DFT results

W7Ta in No. 123
functional: DFT (PBEsol)
density of states N(E) averaged over approximately E_F ± 0.2 eV: 0.355 states/eV per atom

Ga6AuCa in No. 123
functional: vdW-DF
density of states N(E) averaged over approximately E_F ± 0.2 eV: 0.297 states/eV per atom